Relaxed structures from a DFT study of SiH2I2 adsorbed on Si-terminated CoSi2(111) precovered with 6.3 CH2CHCH2 per nm²

They can include metastable forms and reference structures, such as a clean host or a free molecule. Learned potentials proposed many of the starting structures, and made any amorphous part.

A slab (C21Co36H37I2Si73), relaxed in rev-vdW-DF2 with the first 54 atoms held:
169
Lattice="11.3475 0 0 -5.6737 9.8272 0 0 0 30" pbc="T T F"
Si 0 2.184 6
Si 3.783 2.184 6
Si 7.565 2.184 6
Si -1.891 5.46 6
Si 1.891 5.46 6
Si 5.674 5.46 6
Si -3.782 8.735 6
Si 0 8.735 6
Si 3.783 8.735 6
Co 1.891 1.092 6.772
Co 5.674 1.092 6.772
Co 9.456 1.092 6.772
Co 0 4.368 6.772
Co 3.783 4.368 6.772
Co 7.565 4.368 6.772
Co -1.891 7.643 6.772
Co 1.891 7.643 6.772
Co 5.674 7.643 6.772
Si 0 0 7.544
Si 3.783 0 7.544
Si 7.565 0 7.544
Si -1.891 3.276 7.544
Si 1.891 3.276 7.544
Si 5.674 3.276 7.544
Si -3.783 6.552 7.544
Si 0 6.552 7.544
Si 3.783 6.552 7.544
Si 1.891 1.092 9.088
Si 5.674 1.092 9.088
Si 9.456 1.092 9.088
Si 0 4.368 9.088
Si 3.783 4.368 9.088
Si 7.565 4.368 9.088
Si -1.891 7.643 9.088
Si 1.891 7.643 9.088
Si 5.674 7.643 9.088
Co 0 0 9.861
Co 3.783 0 9.861
Co 7.565 0 9.861
Co -1.891 3.276 9.861
Co 1.891 3.276 9.861
Co 5.674 3.276 9.861
Co -3.783 6.552 9.861
Co 0 6.552 9.861
Co 3.783 6.552 9.861
Si 0 2.184 10.633
Si 3.783 2.184 10.633
Si 7.565 2.184 10.633
Si -1.891 5.46 10.633
Si 1.891 5.46 10.633
Si 5.674 5.46 10.633
Si -3.782 8.735 10.633
Si 0 8.735 10.633
Si 3.783 8.735 10.633
Si 1.866 3.249 12.145
Si 5.66 3.255 12.133
Si 3.788 6.529 12.133
Si -5.658 9.811 12.149
Si -1.928 9.788 12.149
Si 1.897 9.814 12.12
Si -1.885 3.284 12.15
Si -3.756 6.532 12.158
Si -0.041 6.506 12.161
Co -0.033 8.702 12.904
Co 3.739 2.147 13.002
Co 7.533 2.154 12.996
Co 1.861 5.426 12.98
Co 5.657 5.425 13.02
Co 3.761 8.707 12.994
Co -0.021 2.186 13.059
Co -1.899 5.446 13.135
Co -3.783 8.69 13.083
Si 5.652 1.053 13.485
Si 9.442 1.069 13.505
Si 3.763 4.351 13.527
Si 1.864 7.627 13.47
Si 5.656 7.62 13.534
Si 1.869 1.064 13.579
Si 7.554 4.338 13.551
Si 0.016 4.381 13.662
Si -1.845 7.656 13.7
Si 4.502 2.567 15.214
Si 0.55 9.043 15.197
Si 8.235 2.498 15.262
Si 0.713 2.588 15.317
Si 2.562 5.833 15.258
Si 6.353 5.811 15.301
Si 4.463 9.111 15.295
Si -1.24 5.832 15.438
Si -3.118 9.098 15.394
Co 2.552 8.069 15.526
Co 6.367 1.414 15.568
Co 2.625 1.485 15.647
Co 10.186 1.471 15.555
Co 4.469 4.754 15.625
Co 6.34 8.005 15.616
Co 8.24 4.679 15.661
Co 0.697 4.781 15.941
Co -1.264 8 16.039
Si 0.688 0.409 16.645
Si 8.231 0.375 16.613
Si 4.51 0.472 16.613
Si -1.281 3.564 16.598
Si 2.674 3.624 16.604
Si 6.327 3.613 16.622
Si 4.43 6.937 16.607
Si 0.789 7 16.601
Si -3.21 6.849 16.688
C 0.657 4.386 18.054
C -0.89 8.249 18.116
C -0.497 3.443 18.325
C 0.5 7.683 18.344
H 9.752 0.25 18.436
H -0.147 2.409 18.413
C 2.049 3.872 18.382
H 6.685 6.143 18.412
H 2.923 6.577 18.425
C -1.046 9.728 18.422
C 8.748 0.702 18.48
H 8.926 1.79 18.479
C 6.324 3.287 18.515
H 0.447 5.353 18.511
C -3.665 6.604 18.534
C 3.908 7.08 18.471
H 1.234 8.486 18.469
C -4.825 9.783 18.545
H 4.284 2.42 18.608
H 6.99 2.411 18.577
H -1.635 7.637 18.623
H 3.689 8.143 18.633
H 5.899 8.872 18.587
H -3.782 9.432 18.556
H 2.673 4.621 18.887
H 3.702 0.129 18.968
H 5.473 0.331 18.98
H 2.042 2.955 18.99
H -2.563 4.763 18.951
H -3.847 7.561 19.037
H 6.832 4.093 19.064
C 5.044 2.939 19.2
H -1.057 3.688 19.238
H 0.559 7.035 19.235
C -2.829 5.727 19.388
H 4.917 5.464 19.569
C 4.678 6.53 19.617
C 8.112 0.318 19.775
C 0.597 0.749 19.783
H -0.44 1.028 19.997
H 2.29 9.079 19.977
C 4.791 3.178 20.491
H 2.573 0.782 20.589
C -2.42 6.019 20.629
C 1.521 1.055 20.704
H 7.948 2.254 20.652
C 5.03 7.22 20.709
C 7.805 1.175 20.757
H 4.794 8.282 20.828
H 3.852 2.873 20.956
H 2.614 5.497 20.968
H 5.515 3.687 21.134
H -2.664 6.974 21.104
H -1.828 5.314 21.216
H 0.376 4.523 21.357
H 5.574 6.743 21.527
H 1.251 1.582 21.621
H 7.397 0.822 21.705
Si 1.505 5.303 21.93
I 0.677 7.529 22.564
I 2.368 4.072 23.869

A slab (C21Co36H37I2Si73), relaxed in rev-vdW-DF2 with the first 54 atoms held:
169
Lattice="11.3475 0 0 -5.6737 9.8272 0 0 0 30" pbc="T T F"
Si 0 2.184 6
Si 3.783 2.184 6
Si 7.565 2.184 6
Si -1.891 5.46 6
Si 1.891 5.46 6
Si 5.674 5.46 6
Si -3.782 8.735 6
Si 0 8.735 6
Si 3.783 8.735 6
Co 1.891 1.092 6.772
Co 5.674 1.092 6.772
Co 9.456 1.092 6.772
Co 0 4.368 6.772
Co 3.783 4.368 6.772
Co 7.565 4.368 6.772
Co -1.891 7.643 6.772
Co 1.891 7.643 6.772
Co 5.674 7.643 6.772
Si 0 0 7.544
Si 3.783 0 7.544
Si 7.565 0 7.544
Si -1.891 3.276 7.544
Si 1.891 3.276 7.544
Si 5.674 3.276 7.544
Si -3.783 6.552 7.544
Si 0 6.552 7.544
Si 3.783 6.552 7.544
Si 1.891 1.092 9.088
Si 5.674 1.092 9.088
Si 9.456 1.092 9.088
Si 0 4.368 9.088
Si 3.783 4.368 9.088
Si 7.565 4.368 9.088
Si -1.891 7.643 9.088
Si 1.891 7.643 9.088
Si 5.674 7.643 9.088
Co 0 0 9.861
Co 3.783 0 9.861
Co 7.565 0 9.861
Co -1.891 3.276 9.861
Co 1.891 3.276 9.861
Co 5.674 3.276 9.861
Co -3.783 6.552 9.861
Co 0 6.552 9.861
Co 3.783 6.552 9.861
Si 0 2.184 10.633
Si 3.783 2.184 10.633
Si 7.565 2.184 10.633
Si -1.891 5.46 10.633
Si 1.891 5.46 10.633
Si 5.674 5.46 10.633
Si -3.782 8.735 10.633
Si 0 8.735 10.633
Si 3.783 8.735 10.633
Si -1.885 3.284 12.149
Si 1.866 3.25 12.145
Si 5.66 3.256 12.132
Si 3.787 6.529 12.133
Si -5.659 9.81 12.148
Si -1.928 9.788 12.148
Si 1.896 9.812 12.12
Si -3.755 6.531 12.158
Si -0.039 6.507 12.161
Co -0.034 8.701 12.907
Co 3.739 2.148 13.002
Co 7.534 2.154 12.995
Co 1.861 5.426 12.984
Co 5.658 5.425 13.02
Co 3.76 8.706 12.995
Co -0.02 2.186 13.058
Co -1.898 5.445 13.136
Co -3.785 8.691 13.08
Si 5.652 1.054 13.483
Si 9.442 1.068 13.502
Si 3.764 4.352 13.529
Si 1.864 7.627 13.476
Si 5.655 7.62 13.534
Si 1.87 1.065 13.576
Si 7.555 4.338 13.55
Si 0.017 4.381 13.662
Si -1.847 7.655 13.696
Si 4.506 2.571 15.212
Si 0.554 9.047 15.198
Si 8.242 2.499 15.258
Si 0.718 2.589 15.315
Si 2.564 5.835 15.262
Si 6.357 5.808 15.3
Si 4.462 9.109 15.296
Si -1.235 5.835 15.44
Si -3.121 9.101 15.387
Co 2.55 8.069 15.535
Co 6.372 1.42 15.562
Co 2.628 1.488 15.643
Co 10.193 1.469 15.55
Co 4.471 4.756 15.628
Co 6.34 8.002 15.615
Co 8.247 4.678 15.657
Co 0.703 4.777 15.941
Co -1.266 8.009 16.029
Si 0.693 0.409 16.64
Si 8.233 0.38 16.61
Si 4.514 0.478 16.605
Si -1.272 3.561 16.598
Si 2.681 3.626 16.613
Si 6.335 3.613 16.622
Si 4.429 6.937 16.613
Si 0.783 7 16.603
Si -3.21 6.851 16.681
C 0.672 4.369 18.058
C -0.902 8.271 18.108
C -0.48 3.424 18.324
H 9.746 0.209 18.439
H 9.003 1.79 18.445
H -0.129 2.39 18.399
C 2.062 3.856 18.395
H 6.705 6.121 18.42
H 2.912 6.588 18.426
C 0.468 7.667 18.351
C -1.031 9.752 18.414
C 8.767 0.715 18.467
C 6.341 3.287 18.513
H 0.46 5.334 18.514
C -3.645 6.584 18.531
C 3.91 7.065 18.484
H 1.223 8.444 18.512
H -3.769 9.402 18.532
C -4.811 9.756 18.53
H 4.295 2.429 18.597
H 7.022 2.422 18.576
H -1.666 7.678 18.608
H 5.914 8.843 18.555
H 3.723 8.129 18.678
H 2.672 4.6 18.927
H -2.539 4.736 18.879
H 3.729 0.17 18.973
H 5.503 0.345 18.957
H 2.05 2.931 18.99
H 6.838 4.099 19.063
H -3.819 7.532 19.056
C 5.065 2.921 19.199
H -1.031 3.663 19.245
H 0.481 6.988 19.219
C -2.775 5.697 19.338
H 4.841 5.375 19.535
C 4.669 6.452 19.604
C 8.103 0.403 19.767
C 0.615 0.693 19.787
H -0.412 1.013 19.989
H 2.157 9.189 19.966
C 4.823 3.121 20.498
H 2.573 0.596 20.635
H 8.167 2.349 20.63
C -2.286 5.983 20.551
C 1.532 0.913 20.739
C 7.9 1.294 20.746
C 5.095 7.1 20.696
H 2.142 7.26 20.832
H 4.942 8.175 20.832
H 3.879 2.821 20.957
H -2.498 6.936 21.043
H 5.557 3.606 21.149
H -1.65 5.281 21.094
H 5.641 6.577 21.485
H 7.447 1 21.694
H 1.263 1.411 21.672
Si 1.818 6.952 22.241
I 1.252 4.564 22.341
I -0.074 8.389 22.887
H 2.939 7.215 23.177

A slab (C21Co36H37I2Si73), relaxed in rev-vdW-DF2 with the first 54 atoms held:
169
Lattice="11.3475 0 0 -5.6737 9.8272 0 0 0 30" pbc="T T F"
Si 0 2.184 6
Si 3.783 2.184 6
Si 7.565 2.184 6
Si -1.891 5.46 6
Si 1.891 5.46 6
Si 5.674 5.46 6
Si -3.782 8.735 6
Si 0 8.735 6
Si 3.783 8.735 6
Co 1.891 1.092 6.772
Co 5.674 1.092 6.772
Co 9.456 1.092 6.772
Co 0 4.368 6.772
Co 3.783 4.368 6.772
Co 7.565 4.368 6.772
Co -1.891 7.643 6.772
Co 1.891 7.643 6.772
Co 5.674 7.643 6.772
Si 0 0 7.544
Si 3.783 0 7.544
Si 7.565 0 7.544
Si -1.891 3.276 7.544
Si 1.891 3.276 7.544
Si 5.674 3.276 7.544
Si -3.783 6.552 7.544
Si 0 6.552 7.544
Si 3.783 6.552 7.544
Si 1.891 1.092 9.088
Si 5.674 1.092 9.088
Si 9.456 1.092 9.088
Si 0 4.368 9.088
Si 3.783 4.368 9.088
Si 7.565 4.368 9.088
Si -1.891 7.643 9.088
Si 1.891 7.643 9.088
Si 5.674 7.643 9.088
Co 0 0 9.861
Co 3.783 0 9.861
Co 7.565 0 9.861
Co -1.891 3.276 9.861
Co 1.891 3.276 9.861
Co 5.674 3.276 9.861
Co -3.783 6.552 9.861
Co 0 6.552 9.861
Co 3.783 6.552 9.861
Si 0 2.184 10.633
Si 3.783 2.184 10.633
Si 7.565 2.184 10.633
Si -1.891 5.46 10.633
Si 1.891 5.46 10.633
Si 5.674 5.46 10.633
Si -3.782 8.735 10.633
Si 0 8.735 10.633
Si 3.783 8.735 10.633
Si -1.885 3.284 12.149
Si 1.866 3.25 12.145
Si 5.66 3.256 12.132
Si 3.787 6.529 12.133
Si -5.659 9.81 12.148
Si -1.927 9.788 12.148
Si 1.896 9.812 12.12
Si -3.755 6.531 12.158
Si -0.04 6.507 12.161
Co -0.034 8.701 12.907
Co 3.74 2.148 13.002
Co 7.534 2.154 12.995
Co 1.861 5.426 12.984
Co 5.658 5.425 13.02
Co 3.76 8.706 12.995
Co -0.02 2.186 13.058
Co -1.898 5.445 13.135
Co -3.785 8.691 13.08
Si 5.652 1.054 13.483
Si 9.442 1.068 13.502
Si 7.555 4.338 13.55
Si 3.764 4.352 13.529
Si 1.864 7.627 13.476
Si 5.655 7.62 13.533
Si 1.87 1.065 13.576
Si 0.016 4.381 13.662
Si -1.848 7.654 13.696
Si 4.505 2.571 15.213
Si 0.554 9.047 15.199
Si 8.242 2.499 15.258
Si 0.718 2.589 15.315
Si 2.564 5.835 15.262
Si 6.356 5.809 15.299
Si 4.461 9.109 15.296
Si -1.235 5.834 15.44
Si -3.121 9.101 15.387
Co 2.549 8.069 15.536
Co 6.371 1.419 15.563
Co 2.627 1.488 15.644
Co 10.192 1.47 15.55
Co 4.471 4.756 15.628
Co 6.339 8.003 15.615
Co 8.246 4.679 15.657
Co 0.702 4.778 15.942
Co -1.266 8.008 16.03
Si 0.693 0.409 16.639
Si 8.233 0.381 16.61
Si 4.513 0.478 16.606
Si -1.273 3.562 16.598
Si 2.681 3.626 16.612
Si 6.334 3.613 16.622
Si 4.428 6.938 16.613
Si 0.782 7 16.605
Si -3.211 6.851 16.68
C 0.672 4.369 18.059
C -0.903 8.267 18.11
C -0.482 3.426 18.325
H 9.748 0.213 18.438
H 9.003 1.793 18.444
H -0.133 2.391 18.401
C 2.062 3.856 18.395
H 6.698 6.119 18.411
H 2.91 6.596 18.426
C 0.469 7.665 18.354
C -1.034 9.747 18.415
C 8.768 0.717 18.466
C 6.343 3.286 18.513
H 0.461 5.333 18.516
C -3.654 6.585 18.527
C 3.91 7.067 18.485
H 1.222 8.444 18.516
H -3.771 9.402 18.532
C -4.812 9.758 18.53
H 4.297 2.427 18.601
H 7.023 2.422 18.575
H -1.666 7.673 18.609
H 5.911 8.846 18.556
H 3.729 8.133 18.679
H 2.672 4.598 18.927
H -2.536 4.744 18.881
H 3.726 0.165 18.972
H 5.499 0.341 18.959
H 2.049 2.93 18.989
H -3.834 7.532 19.05
H 6.839 4.098 19.063
C 5.068 2.92 19.201
H -1.033 3.666 19.245
H 0.482 6.987 19.221
C -2.788 5.701 19.342
H 4.833 5.373 19.535
C 4.666 6.45 19.604
C 8.106 0.404 19.766
C 0.615 0.694 19.788
H -0.412 1.014 19.991
H 2.163 9.19 19.965
C 4.828 3.12 20.501
H 2.573 0.594 20.637
H 8.167 2.35 20.632
C -2.323 5.984 20.565
C 1.532 0.912 20.74
C 7.903 1.294 20.747
C 5.093 7.095 20.698
H 2.15 7.291 20.845
H 4.946 8.171 20.835
H 3.885 2.818 20.961
H -1.691 5.284 21.116
H -2.552 6.933 21.057
H 5.562 3.606 21.15
H 5.636 6.569 21.487
H 7.451 0.999 21.695
H 1.264 1.407 21.675
Si 1.791 6.959 22.24
I 1.23 4.569 22.286
I -0.117 8.385 22.863
H 2.89 7.211 23.206

A slab (C21Co36H37I2Si73), relaxed in rev-vdW-DF2 with the first 54 atoms held:
169
Lattice="11.3475 0 0 -5.6737 9.8272 0 0 0 30" pbc="T T F"
Si 0 2.184 6
Si 3.783 2.184 6
Si 7.565 2.184 6
Si -1.891 5.46 6
Si 1.891 5.46 6
Si 5.674 5.46 6
Si -3.782 8.735 6
Si 0 8.735 6
Si 3.783 8.735 6
Co 1.891 1.092 6.772
Co 5.674 1.092 6.772
Co 9.456 1.092 6.772
Co 0 4.368 6.772
Co 3.783 4.368 6.772
Co 7.565 4.368 6.772
Co -1.891 7.643 6.772
Co 1.891 7.643 6.772
Co 5.674 7.643 6.772
Si 0 0 7.544
Si 3.783 0 7.544
Si 7.565 0 7.544
Si -1.891 3.276 7.544
Si 1.891 3.276 7.544
Si 5.674 3.276 7.544
Si -3.783 6.552 7.544
Si 0 6.552 7.544
Si 3.783 6.552 7.544
Si 1.891 1.092 9.088
Si 5.674 1.092 9.088
Si 9.456 1.092 9.088
Si 0 4.368 9.088
Si 3.783 4.368 9.088
Si 7.565 4.368 9.088
Si -1.891 7.643 9.088
Si 1.891 7.643 9.088
Si 5.674 7.643 9.088
Co 0 0 9.861
Co 3.783 0 9.861
Co 7.565 0 9.861
Co -1.891 3.276 9.861
Co 1.891 3.276 9.861
Co 5.674 3.276 9.861
Co -3.783 6.552 9.861
Co 0 6.552 9.861
Co 3.783 6.552 9.861
Si 0 2.184 10.633
Si 3.783 2.184 10.633
Si 7.565 2.184 10.633
Si -1.891 5.46 10.633
Si 1.891 5.46 10.633
Si 5.674 5.46 10.633
Si -3.782 8.735 10.633
Si 0 8.735 10.633
Si 3.783 8.735 10.633
Si 1.865 3.249 12.144
Si -1.885 3.283 12.15
Si 5.661 3.256 12.132
Si 3.788 6.528 12.132
Si -5.656 9.81 12.148
Si -1.928 9.789 12.149
Si 1.897 9.814 12.119
Si -3.757 6.532 12.159
Si -0.041 6.507 12.16
Co -0.034 8.702 12.908
Co 3.739 2.148 13.002
Co 7.534 2.155 12.996
Co 1.859 5.426 12.982
Co 5.657 5.425 13.021
Co 3.764 8.705 12.992
Co -0.019 2.183 13.057
Co -1.901 5.446 13.133
Co -3.782 8.692 13.086
Si 5.652 1.056 13.484
Si 9.442 1.067 13.5
Si 3.763 4.351 13.526
Si 1.865 7.627 13.467
Si 5.66 7.619 13.535
Si 1.872 1.065 13.584
Si 7.554 4.339 13.554
Si 0.014 4.379 13.658
Si -1.846 7.654 13.697
Si 4.5 2.572 15.214
Si 0.567 9.055 15.195
Si 8.242 2.498 15.259
Si 0.716 2.589 15.316
Si 2.565 5.836 15.254
Si 6.359 5.809 15.308
Si 4.475 9.106 15.29
Si -1.242 5.839 15.437
Si -3.109 9.104 15.395
Co 10.192 1.464 15.548
Co 2.561 8.072 15.518
Co 6.369 1.424 15.564
Co 4.47 4.758 15.624
Co 6.356 8.001 15.618
Co 2.624 1.492 15.658
Co 8.243 4.679 15.665
Co 0.696 4.785 15.929
Co -1.247 8.012 16.025
Si 0.692 0.397 16.648
Si 8.236 0.377 16.604
Si 4.515 0.481 16.611
Si -1.276 3.56 16.586
Si 2.676 3.639 16.617
Si 6.325 3.612 16.627
Si 4.441 6.939 16.598
Si 0.797 7.003 16.594
Si -3.203 6.85 16.7
C 0.636 4.401 18.044
C -0.841 8.281 18.099
H -0.094 2.389 18.349
C -0.48 3.412 18.3
C 0.539 7.699 18.338
H 9.764 0.28 18.413
C 2.042 3.941 18.388
H 2.901 6.7 18.392
H 1.285 8.493 18.446
C -1.004 9.755 18.419
C 8.753 0.714 18.468
H 8.916 1.804 18.465
C 6.317 3.305 18.524
H 0.376 5.358 18.495
C 3.925 7.113 18.453
H 4.274 2.433 18.646
H 7.006 2.449 18.606
H 6.773 6.215 18.572
C -3.541 6.604 18.585
H -1.595 7.667 18.582
H 3.799 8.188 18.631
H 5.96 8.838 18.614
H -3.746 9.477 18.566
C -4.806 9.774 18.558
H -2.659 4.638 18.894
H 2.639 4.728 18.869
H 3.759 0.139 18.995
H 5.525 0.364 18.955
H 2.057 3.05 19.03
H 6.799 4.137 19.056
H -3.591 7.569 19.108
C 5.045 2.95 19.226
H -1.038 3.606 19.225
H 0.591 7.056 19.232
C -2.654 5.651 19.298
H 4.806 5.4 19.513
C 4.618 6.472 19.599
C 8.141 0.322 19.773
C 0.582 0.769 19.765
H -0.47 0.942 20.015
H 2.325 9.082 19.97
C -1.86 5.92 20.342
H 2.576 1.111 20.438
C 4.818 3.199 20.519
C 1.507 1.258 20.605
H 7.999 2.256 20.662
C 4.943 7.089 20.742
C 7.859 1.177 20.765
H -1.24 5.148 20.804
H -1.784 6.922 20.772
H 4.751 8.155 20.901
H 3.884 2.916 21.006
H 5.56 3.712 21.14
H -3.861 8.134 21.403
H 1.222 1.834 21.488
H 5.407 6.539 21.564
H 7.476 0.822 21.724
I -1.131 9.393 22.613
Si -3.4 8.452 22.774
H -4.268 9.439 23.464
I -3.427 6.366 24.073

A slab (C21Co36H37I2Si73), relaxed in rev-vdW-DF2 with the first 54 atoms held:
169
Lattice="11.3475 0 0 -5.6737 9.8272 0 0 0 30" pbc="T T F"
Si 0 2.184 6
Si 3.782 2.184 6
Si 7.565 2.184 6
Si -1.891 5.46 6
Si 1.891 5.46 6
Si 5.674 5.46 6
Si -3.782 8.735 6
Si 0 8.735 6
Si 3.782 8.735 6
Co 1.891 1.092 6.772
Co 5.674 1.092 6.772
Co 9.456 1.092 6.772
Co 0 4.368 6.772
Co 3.782 4.368 6.772
Co 7.565 4.368 6.772
Co -1.891 7.643 6.772
Co 1.891 7.643 6.772
Co 5.674 7.643 6.772
Si 0 0 7.544
Si 3.782 0 7.544
Si 7.565 0 7.544
Si -1.891 3.276 7.544
Si 1.891 3.276 7.544
Si 5.674 3.276 7.544
Si -3.782 6.552 7.544
Si 0 6.552 7.544
Si 3.782 6.552 7.544
Si 1.891 1.092 9.088
Si 5.674 1.092 9.088
Si 9.456 1.092 9.088
Si 0 4.368 9.088
Si 3.782 4.368 9.088
Si 7.565 4.368 9.088
Si -1.891 7.643 9.088
Si 1.891 7.643 9.088
Si 5.674 7.643 9.088
Co 0 0 9.86
Co 3.782 0 9.86
Co 7.565 0 9.86
Co -1.891 3.276 9.86
Co 1.891 3.276 9.86
Co 5.674 3.276 9.86
Co -3.782 6.552 9.86
Co 0 6.552 9.86
Co 3.782 6.552 9.86
Si 0 2.184 10.633
Si 3.782 2.184 10.633
Si 7.565 2.184 10.633
Si -1.891 5.46 10.633
Si 1.891 5.46 10.633
Si 5.674 5.46 10.633
Si -3.782 8.735 10.633
Si 0 8.735 10.633
Si 3.782 8.735 10.633
Si 1.865 3.249 12.145
Si -1.885 3.284 12.15
Si 5.66 3.256 12.132
Si 3.787 6.529 12.132
Si -5.658 9.811 12.148
Si -1.928 9.788 12.148
Si 1.897 9.814 12.119
Si -3.756 6.532 12.158
Si -0.041 6.507 12.16
Co -0.034 8.702 12.905
Co 3.739 2.147 13.002
Co 7.533 2.154 12.996
Co 1.86 5.426 12.981
Co 5.657 5.426 13.02
Co 3.761 8.707 12.994
Co -0.021 2.186 13.059
Co -1.899 5.446 13.135
Co -3.783 8.691 13.083
Si 5.652 1.053 13.485
Si 9.442 1.069 13.504
Si 3.763 4.351 13.527
Si 1.864 7.627 13.471
Si 5.656 7.621 13.534
Si 1.869 1.065 13.578
Si 7.554 4.338 13.551
Si 0.016 4.381 13.661
Si -1.845 7.656 13.699
Si 4.503 2.568 15.214
Si 0.552 9.045 15.197
Si 8.235 2.499 15.261
Si 0.714 2.588 15.317
Si 2.563 5.834 15.258
Si 6.353 5.812 15.301
Si 4.463 9.112 15.295
Si -1.24 5.833 15.438
Si -3.118 9.099 15.393
Co 2.553 8.069 15.526
Co 6.367 1.416 15.568
Co 2.625 1.486 15.647
Co 10.187 1.472 15.555
Co 4.469 4.754 15.625
Co 6.341 8.006 15.616
Co 8.24 4.68 15.66
Co 0.698 4.781 15.94
Co -1.263 8.002 16.037
Si 0.688 0.41 16.645
Si 8.232 0.376 16.613
Si 4.511 0.473 16.613
Si -1.281 3.564 16.597
Si 2.674 3.625 16.603
Si 6.328 3.614 16.622
Si 4.43 6.938 16.608
Si 0.79 7.001 16.6
Si -3.209 6.85 16.687
C 0.657 4.387 18.054
C -0.888 8.25 18.115
C -0.497 3.444 18.324
C 0.501 7.683 18.344
H 9.752 0.251 18.436
H -0.147 2.411 18.412
C 2.049 3.873 18.381
H 6.687 6.147 18.415
H 2.923 6.577 18.425
C -1.045 9.729 18.422
C 8.748 0.703 18.48
H 8.927 1.791 18.479
C 6.324 3.29 18.515
H 0.448 5.354 18.51
C -3.662 6.606 18.534
C 3.908 7.081 18.471
H 1.236 8.486 18.469
C -4.826 9.785 18.546
H 4.285 2.42 18.605
H 6.993 2.417 18.579
H -1.634 7.637 18.619
H 3.689 8.143 18.633
H 5.901 8.873 18.587
H -3.782 9.436 18.556
H 2.674 4.622 18.886
H -2.565 4.762 18.95
H 3.704 0.129 18.968
H 5.475 0.331 18.979
H 2.042 2.957 18.99
H -3.841 7.564 19.037
H 6.828 4.099 19.063
C 5.044 2.939 19.199
H -1.057 3.69 19.238
H 0.559 7.036 19.234
C -2.824 5.728 19.386
H 4.917 5.465 19.57
C 4.678 6.531 19.617
C 8.112 0.319 19.775
C 0.595 0.751 19.784
H -0.442 1.03 19.997
H 2.29 9.081 19.977
C 4.79 3.174 20.49
H 2.57 0.781 20.591
C -2.405 6.023 20.623
C 1.518 1.055 20.706
H 7.948 2.256 20.652
C 5.03 7.222 20.709
C 7.805 1.177 20.757
H 4.795 8.283 20.827
H 3.851 2.867 20.954
H 2.626 5.478 20.977
H 5.513 3.684 21.135
H -2.643 6.98 21.096
H -1.813 5.318 21.208
H 0.385 4.509 21.377
H 5.575 6.745 21.527
H 1.248 1.581 21.624
H 7.397 0.824 21.705
Si 1.518 5.291 21.943
I 0.694 7.521 22.567
I 2.384 4.067 23.885
